YLaGeSe in #160, (11-20)-oriented surface, slab thickness = 6.3 Å
functional: r2SCAN
density of states within about 0.2 eV of the Fermi level: 0.769 states/eV per atom

ZnCu2Au in #119, (100)-oriented surface, slab thickness = 9.4 Å
functional: r²SCAN+rVV10
remark: doubtful
density of states within about 0.2 eV of the Fermi level: 0.248 states/eV per atom

AlCu8 in #139
functional: r²SCAN-L
density of states within about 0.2 eV of the Fermi level: 0.323 states/eV per atom

Zn3Au2Sc2 in #12, (100)-oriented surface, slab thickness = 8.8 Å
functional: mBEEF
density of states within about 0.2 eV of the Fermi level: 0.689 states/eV per atom

Cr7V in #139, (100)-oriented surface, slab thickness = 4.0 Å
functional: HSE06
density of states within about 0.2 eV of the Fermi level: 0.848 states/eV per atom

Cu4Ag in #129
functional: PBEsol
density of states within about 0.2 eV of the Fermi level: 0.303 states/eV per atom

L12 AgPt3 in #221, (311)-oriented surface, slab thickness = 4.8 Å
functional: PBEsol
density of states within about 0.2 eV of the Fermi level: 1.079 states/eV per atom

BiAlS2 in #13
functional: PBEsol
density of states within about 0.2 eV of the Fermi level: 0.105 states/eV per atom

Mo2WV2 in #166, (0001)-oriented surface, slab thickness = 17.7 Å
functional: HSE06
density of states within about 0.2 eV of the Fermi level: 0.530 states/eV per atom

ReUB4 in #65, (010)-oriented surface, slab thickness = 4.6 Å
functional: HSE06
density of states within about 0.2 eV of the Fermi level: 0.330 states/eV per atom

CuNi2Hf in #139
functional: mBEEF
density of states within about 0.2 eV of the Fermi level: 0.373 states/eV per atom
mean Fermi velocity: 4.935 10⁵ m/s

GaSc3O in #194, (10-10)-oriented surface, slab thickness = 15.8 Å
functional: r²SCAN+rVV10
density of states within about 0.2 eV of the Fermi level: 0.951 states/eV per atom

Pb3Ba in #166, (0001)-oriented surface, slab thickness = 14.2 Å
functional: optB88-vdW
density of states within about 0.2 eV of the Fermi level: 0.527 states/eV per atom

TaO in Pm-3m, (110) surface, 15.8 Å film
functional: PBEsol
density of states within about 0.2 eV of the Fermi level: 0.449 states/eV per atom

L12 Al3Dy, (111)-oriented surface, slab thickness = 9.7 Å
functional: r2SCAN
density of states within about 0.2 eV of the Fermi level: 1.355 states/eV per atom
spin polarisation near the Fermi level: -65.00 %
largest spin moment on one atom: 4.813 μB

TiCuGe in #139, (001)-oriented surface, slab thickness = 13.0 Å
functional: r2SCAN
density of states within about 0.2 eV of the Fermi level: 0.500 states/eV per atom